Calculated properties

* Ni(111) on Sr-ended SrSnO3(010) (orthorhombic perovskite structure): r2SCAN+rVV10 spacing 2.41 Å
* SrSi on SiGe(001): r²SCAN interface energy 0.17 J/m²
* cubic rubidium germanium iodide (110) with a sillenite Bi12GeO20(110) overlayer: r2SCAN+rVV10 with HSE06 band edges valence offset (film less substrate) -2.09 eV
* titanium dioxide (112) [I41/amd] with a trigonal neodymium oxysulfide (01-11) overlayer: r2SCAN+rVV10 with HSE06 band edges (remark: 4f levels left out) valence offset (film less substrate) 1.49 eV, conduction offset (film less substrate) 1.79 eV
* tetragonal zinc germanium arsenide (110) with a tetragonal AlGaAs2(112) [zincblende (110)] overlayer, coincidence cell 2: r2SCAN+rVV10 (remark: not checked against measurements) valence offset (film less substrate) -0.35 eV, conduction offset (film less substrate) 0.42 eV
* crystalline NiRh on a hafnium oxide substrate, with 2 O/nm² at the interface: r2SCAN with HSE06 band edges (remark: a learned potential made the glass; doubtful) hole barrier 2.799 eV
* La0.7Zn0.3O1.35 on a 4H-SiC substrate: r2SCAN with hybrid band edges (remark: a learned potential made the glass; this method failed a lab check: barrier for electrons) electron barrier -0.095 eV
* WC-type molybdenum phosphide (0001) grown on cubic lanthanum hexaboride (111): r2SCAN+rVV10 work of separation 3.19 J/m², shortest distance across 2.12 Å, contact potential 0.35 eV
* nickel disilicide contact to O-terminated diamond(110): r²SCAN interface energy -2.93 J/m²
* film of copper(001) on paratellurite-type tellurium dioxide (101): r2SCAN+rVV10 with HSE06 band edges electron barrier 1.57 eV
* β-NaN3(01-12) grown on tetragonal strontium peroxide (001): r2SCAN+rVV10 work of separation 0.49 J/m², shortest distance across 2.35 Å, interface dipole -0.06 eV
* tetragonal zinc tin phosphide (100) with a chalcopyrite magnesium germanium phosphide (001) overlayer: r2SCAN+rVV10 with dielectric-dependent hybrid r2SCAN band edges (remark: not checked against measurements) valence offset (film less substrate) -0.37 eV, conduction offset (film less substrate) 0.12 eV